Simulation summary

We ran r2SCAN+rVV10 on trigonal BiCl6MgNa (space group P-31c) and found that its m* of holes parallel to the (001) plane is 3.5 m_e and its m_h* along c is 11 m_e. We ran DFT (r2SCAN) on orthorhombic F6RbScZn (space group Imma) and found that its effective hole mass parallel to a is 1.2 m_e. When Cs2SnS14 (space group P21/c) is calculated with r2SCAN+rVV10, the hole band mass in a direction inclined at 6° to [001] is 4.1 m_e, the m*_h,b is 16 m_e and the hole effective mass m_h* at 6° from the (100) normal is 39 m_e. We ran r2SCAN+rVV10 on triclinic Br8CsPb2Pd (space group P-1) and found that its hole eff. mass (9° from [01−1]) is 5.8 m_e, its hole eff. mass (18° from [011]) is 7.7 m_e and its hole effective mass m_h* at 13° from the (100) normal is 13 m_e. When La2PdN2 (space group I4/mmm) is calculated with DFT (r2SCAN), the m* of holes parallel to the (001) plane is 0.99 m_e and the m_h* along c is 0.20 m_e. We ran r2SCAN+rVV10 on tetragonal potassium hexachlorotantalate(IV) (space group I4/mmm) and found that its m* of holes parallel to the (001) plane is 25 m_e. When Tl2AgCrCl6 (space group C2/m) is calculated with r2SCAN+U+rVV10, the hole effective mass m_h* at 4° from the (100) normal is 0.98 m_e, the hole band mass in a direction inclined at 4° to [001] is 2.0 m_e and the m*_h,b is 2.6 m_e. We ran r2SCAN+rVV10 on orthorhombic AgCl5K2Sr (space group Cmc21) and found that its effective hole mass parallel to a is 1.4 m_e and its m_h* along c is 2.4 m_e. When Cs4ZnGe2O7 (space group P-1) is calculated with DFT (r2SCAN), the hole eff. mass (5° from [011]) is 3.7 m_e and the hole effective mass m_h* at 6° from the (100) normal is 32 m_e. We ran DFT (r2SCAN) on CsLi2(SH)3 (space group P21/m) and found that its m*_h,b is 2.0 m_e, its hole eff. mass (11° from [101]) is 9.3 m_e and its hole eff. mass (8° from [10−1]) is 12 m_e. We ran DFT (r2SCAN) on monoclinic KLa2O6Os (space group P21/c) and found that its m*_h,b is 7.4 m_e and its m_h* along c is 11 m_e. When trigonal Ba3HfO9Ti2 (space group P-3m1) is calculated with DFT (r2SCAN), the m* of holes parallel to the (001) plane is 2.0 m_e and the m_h* along c is 2.1 m_e. We ran r2SCAN+rVV10 on monoclinic CaCl2O2Pb2 (space group C2/m) and found that its effective mass of holes at 13° to the ab-plane normal is 1.7 m_e, its m*_h,b is 7.9 m_e and its m_h at 13° to [100] is 13 m_e. We ran DFT (r2SCAN) on Li2Sn2S3 (space group C2/m) and found that its m*_h,b is 0.54 m_e, its hole band mass in a direction inclined at 10° to [001] is 0.58 m_e and its hole effective mass m_h* at 10° from the (100) normal is 1.0 m_e. When hexagonal Mo3S8W (space group P-6m2) is calculated with r2SCAN+rVV10, the m* of holes parallel to the (001) plane is 0.69 m_e and the m_h* along c is 2.6 m_e. When C16H16NOP (space group P21) is calculated with r2SCAN+rVV10, the m*_h,b is 11 m_e and the m_h at 8° to [100] is 33 m_e.